First-principles data

1. a-Y2O3, reaction Y-O + NH3 → Y-NH2 + H-O of one molecule with one Y-O bond, one bond selected for low E_TS, r = 2.19 Å, CN(attacked Y) = 6 O, CN(leaving O) = 3 Y, θ(Y–O–Y) = 113° and 124° relative to the bond: PBE0-D3(BJ) on r²SCAN+rVV10 geometries (remark: the same calculation in r2SCAN+rVV10 missed its lab check on reaction energies; a learned potential made the glass; other bonds change too; the search is unsure in glasses with a metal; the attacked bond doesn't fully break; includes a lasting rearrangement of the glass) net reaction energy E_rxn (reference: molecule in vacuum and empty glass matrix, negative values favorable) -0.51 eV
2. the reaction SiH2Cl2* → SiHCl2* + H* on Si-terminated NbSi2(10-12) precovered with 6.5 Br per nm², 1.53 nm² cell: rev-vdW-DF2 (remark: not checked against measurements; the surface itself rearranges; an adsorbed state may be short-lived) reaction energy relative to isolated adsorbed species, without coadsorbate interactions 0.39 eV
3. hydroxylated ZnO(10-10) (wurtzite) with 3.0 terminal OH, 3.0 bridging OH and 3.0 H2O per square nanometre, reaction O-H* + SiCl4 → O-SiCl3* + HCl (first ligand exchange), cell cross-section 1.34 nm² parallel to the surface: rev-vdW-DF2//r²SCAN+rVV10 (remark: not checked against measurements; a surface atom is also pulled from its site) E(separated products) − E(separated reactants) 0.58 eV, desorption energy of the volatile product 0.50 eV
4. elementary step cod* → cyclo[CH2CH2CHCHCH2CHCHCH]* + H* on the Ir(100) surface, cod: 1,5-cyclooctadiene: rev-vdW-DF2 (remark: not checked against measurements) reaction energy relative to isolated adsorbed species, without coadsorbate interactions -0.71 eV
5. SiH2I2* → SiH2I* + I* on Co-precovered, Si-terminated CoSi2(111) (5.4 Co/nm²), 1.12 nm² of surface per periodic cell: RPBE//rev-vdW-DF2 (remark: not checked against measurements; an adsorbed state may be short-lived; it may split as it lands) reaction energy relative to isolated adsorbed species, without coadsorbate interactions -1.30 eV
6. otherwise clean GaAs(110) surface, reaction H* + H* → H2(g) (recombinative desorption) at two bonded surface atoms (Ga-H and Sb-H), cell cross-section 1.35 nm² parallel to the surface: HSE06-D3(BJ)//r²SCAN+rVV10 (remark: not checked against measurements) reaction energy to the separated products -0.05 eV, reaction energy with products still adsorbed -0.17 eV, desorption energy of the volatile product 0.11 eV
7. BH2N(C(CH3)(NCH3))(CH3)* → BHN(C(CH3)(NCH3))(CH3)* + H* on the Ru(10-11) surface: optB88-vdW//rev-vdW-DF2 (remark: not checked against measurements; a lower, chelated state may have been missed) reaction energy relative to isolated adsorbed species, without coadsorbate interactions -0.28 eV
8. reaction MoCp2* → Mo(cyclo[CCHCHCHCH])(Cp)* + H* on Mo(111): r²SCAN+rVV10//rev-vdW-DF2 (remark: this method puts whole depositions too far uphill; an adsorbate's ring lies on the surface, and has nearly left its metal) reaction energy relative to isolated adsorbed species, without coadsorbate interactions -0.42 eV
9. the reaction Al(EtCp)(CH3)2* → Al(EtCp)(CH3)* + CH3* on Al-terminated Ni2Al3(10-11): RPBE//rev-vdW-DF2 (remark: this method puts whole depositions too far uphill; an adsorbate's ring lies on the surface, and has nearly left its metal) reaction energy relative to isolated adsorbed species, without coadsorbate interactions -0.22 eV
10. bare alpha-quartz SiO2 (0001) with bridging-oxygen (siloxane) termination, reaction WF6 → WF5* + F* (dissociative adsorption), calculated in a cell of 1.44 square nanometers: HSE06-D3(BJ)//r²SCAN+rVV10 with a ωB97M-V cluster correction (remark: not checked against measurements; another bond may react more easily; may be largely strain) reaction energy relative to the separated reactants 2.18 eV
11. the reaction N2H4* → 2 NH2* on Rh(211) precovered with 1.7 (Cp) per nm², 1.78 nm² cell: r²SCAN+rVV10//rev-vdW-DF2 (remark: not checked against measurements; the search may have missed a lower arrangement of the layer; the slab's lower magnetic state isn't used) reaction energy relative to isolated adsorbed species, without coadsorbate interactions -2.38 eV
12. the reaction Hf(NH3)F3* → HfF3* + NH3* on Hf/N-terminated HfN(100): RPBE//rev-vdW-DF2 (remark: this method puts whole depositions too far uphill) reaction energy relative to isolated adsorbed species, without coadsorbate interactions -0.20 eV
13. surface-fluorinated monoclinic ZrO2(-111) (F coverage: 18.0 atoms/nm²), ligand transfer F* + CCl4 → Cl* + CFCl3, which hands Cl to a top Zr atom (originally bonded to 5 F and 3 O), simulation cell with a 1.33 nm² cross-section parallel to the surface: r²SCAN+rVV10 (remark: not checked against measurements; other bonds change too; the product has a lower form; the starting site has a lower form; the surface is metastable, as it has a lower form) energy of reaction between the separated reactants and the separated products 0.94 eV, energy to desorb the gaseous product 0.49 eV
14. the reaction CH3CH2CH* → CH3CH2C* + H* on Al/Cu-terminated η2-CuAl(001) (axes b < c < a): optB88-vdW//rev-vdW-DF2 (remark: not checked against measurements) reaction energy relative to isolated adsorbed species, without coadsorbate interactions 0.55 eV
15. a-Nb2O5, reaction Nb-O + NH3 → Nb-NH2 + H-O of one molecule with one Nb-O bond, scissile bond of 1.86 Å chosen to give a low-energy product, attacked Nb center 5-fold coordinated by O, departing O 2-fold by Nb with a bond angle of 110°: PBE0-D3(BJ) on r²SCAN+rVV10 geometries (remark: the same calculation in r2SCAN+rVV10 missed its lab check on reaction energies; a learned potential made the glass; other bonds change too; the search is unsure in glasses with a metal; the attacked bond doesn't fully break; counted from a lower form of the glass) net reaction energy E_rxn (reference: molecule in vacuum and empty glass matrix, negative values favorable) -1.07 eV
16. the reaction Sc(CH3C(O)CHC(CH2)O)* → Sc* + CH3C(O)CHC(CH2)O* on Sc/Si-terminated ScSi(010) (axes c < a < b): r²SCAN+rVV10//rev-vdW-DF2 (remark: this method puts whole depositions too far uphill) reaction energy relative to isolated adsorbed species, without coadsorbate interactions 1.59 eV
17. reaction H2* + Cl* → HCl* + H* on Ni/Si-terminated NiSi(010) (axes b < a < c): rev-vdW-DF2 (remark: not checked against measurements) reaction energy relative to isolated adsorbed species, without coadsorbate interactions 0.75 eV
18. the reaction Al(CH2CHCH2)(CH3)* → Al(CH2CHCH2)* + CH3* on Al-terminated NiAl(100): RPBE//rev-vdW-DF2 (remark: this method puts whole depositions too far uphill) reaction energy relative to isolated adsorbed species, without coadsorbate interactions -0.25 eV
19. surface reaction Al(CH3O)Cl* → AlCl* + CH3O* over Al-terminated D0_23-ZrAl3(110): rev-vdW-DF2 (remark: this method puts whole depositions too far uphill) reaction energy relative to isolated adsorbed species, without coadsorbate interactions 0.35 eV
20. the reaction HCl* → Cl* + H* on Ru/Si-terminated CsCl-type RuSi(110) precovered with 6.2 P per nm², 0.97 nm² cell: RPBE//rev-vdW-DF2 (remark: not checked against measurements; the surface itself rearranges) reaction energy relative to isolated adsorbed species, without coadsorbate interactions -0.26 eV
21. amorphous LaAlO3, reaction Al-O + H2 → Al-H + H-O of one molecule with one Al-O bond, at one 1.81 Å bond picked as typical, with the attacked Al bonded to 5 O, and the leaving O to 2 Al and 1 La at angles of 114° and 125° to the bond: r²SCAN+rVV10 (remark: this method missed its lab check on reaction energies; a learned potential made the glass; other bonds change too; the search is unsure in glasses with a metal; the attacked bond doesn't fully break) net reaction energy E_rxn (reference: molecule in vacuum and empty glass matrix, negative values favorable) 1.62 eV
22. bare Pt(111), reaction SiH4 → SiH3* + H* (dissociative adsorption), 1.07 nm² cell: RPBE//r²SCAN+rVV10 (remark: not checked against measurements; its electronic state is in doubt; other bonds change too) reaction energy relative to the separated reactants -1.79 eV
23. cleavage of Si3H8* into SiH3SiHSiH3* + H* on a NiSi2(111) slab terminated by Si and pre-covered by 1.7 PF3 per nm², 1.15 nm² of surface per periodic cell: rev-vdW-DF2 (remark: not checked against measurements; an adsorbed state may be short-lived) reaction energy relative to isolated adsorbed species, without coadsorbate interactions -0.87 eV
24. OH/NH-terminated β-Si3N4(0001) (6.0 OH/nm², 6.0 NH/nm²), etch step (*N)SiF3 + HF(g) + H2O(g) → *NH + H2O(g) + SiF4(g) (HF breaking the last Si-N back bond, with H2O as the proton's relay; once the site has reacted with 2 HF), computational cell spanning 1.50 nm² in the surface plane: HSE06-D3(BJ)//r²SCAN+rVV10 (remark: not checked against measurements; the reference surface relaxed to a lower form; the surface is metastable, as it has a lower form) net energy change from isolated reactants to isolated products -0.67 eV, adsorbed product complex energy with respect to the isolated reactants -1.53 eV, product desorption energy (total for both gas molecules) 0.86 eV
25. amorphous HfAl2O5, reaction Hf-O + H2 → Hf-H + H-O of one molecule with one Hf-O bond, at one 2.09 Å bond picked for a low transition state, with the attacked Hf bonded to 6 O, and the leaving O to 2 Al and 1 Hf at angles of 99° and 111° to the bond: PBE0-D3(BJ) on r²SCAN+rVV10 geometries (remark: the same calculation in r2SCAN+rVV10 missed its lab check on reaction energies; a learned potential made the glass; other bonds change too; the search is unsure in glasses with a metal; the attacked bond doesn't fully break) net reaction energy E_rxn (reference: molecule in vacuum and empty glass matrix, negative values favorable) 0.88 eV
26. reaction W(C6H6)* + O* → W(cyclo[CCHCHCHCHCH])* + OH* on W(110): optB88-vdW//rev-vdW-DF2 (remark: this method puts whole depositions too far uphill; an adsorbate's ring lies on the surface, and has nearly left its metal) reaction energy relative to isolated adsorbed species, without coadsorbate interactions 0.74 eV
27. decomposition of surface-bound SiH2Cl2 to surface-bound SiHCl2 and H on Si-terminated PtSi(011) (b < a < c) bearing an Cl precoverage of 6.3 per nm², 1.58 nm² of surface per periodic cell: rev-vdW-DF2 (remark: not checked against measurements; the surface itself rearranges) reaction energy relative to isolated adsorbed species, without coadsorbate interactions 0.10 eV
28. reaction Ru(acac)3* → Ru(CH3C(O)CHC(CH2)O)(acac)2* + H* on Al/Ru-terminated RuAl(110), acac: acetylacetonate: optB88-vdW//rev-vdW-DF2 (remark: this method puts whole depositions too far uphill) reaction energy relative to isolated adsorbed species, without coadsorbate interactions -0.40 eV
29. bare AlN(10-10), etch step *AlBr + HBr(g) → *AlBr-Br + H (on 1 N), where Br is shared with Al (HBr splitting its H-Br bond; once the site has reacted with 1 HBr), 0.93 nm² cell: HSE06-D3(BJ)//r²SCAN+rVV10 (remark: not checked against measurements; other bonds change too; the product isn't quite the equation's) reaction energy from separated reactants to product -3.20 eV
30. amorphous WO3, reaction W-O + HCl → W-Cl + H-O of one molecule with one W-O bond, at one 1.93 Å bond picked as typical, with the attacked W bonded to 6 O, and the leaving O to 2 W at an angle of 109° to the bond: r²SCAN on r²SCAN+rVV10 geometries (remark: the same calculation in r2SCAN+rVV10 missed its lab check on reaction energies; a learned potential made the glass; its cells are open ones, with large voids; the search is unsure in glasses with a metal; the attacked bond doesn't fully break) net reaction energy E_rxn (reference: molecule in vacuum and empty glass matrix, negative values favorable) 0.31 eV
31. reaction Cu(CF3C(O)CC(CF3)O)(hfac)* → Cu(hfac)* + CF3C(O)CC(CF3)O* on Al/Cu-terminated θ-CuAl2(101), hfac: hexafluoroacetylacetonate: optB88-vdW//rev-vdW-DF2 (remark: this method puts whole depositions too far uphill; the surface itself rearranges) reaction energy relative to isolated adsorbed species, without coadsorbate interactions -1.64 eV
32. otherwise H-covered Ge(001)-2×1, reaction I* + H* → HI(g) (recombinative desorption) at facing atoms of two dimer rows (Ge-I and Sn-H), 2.56 nm² cell: r²SCAN+rVV10 (remark: not checked against measurements; its electronic state is in doubt) reaction energy to the separated products 2.38 eV, desorption energy of the volatile product 0.32 eV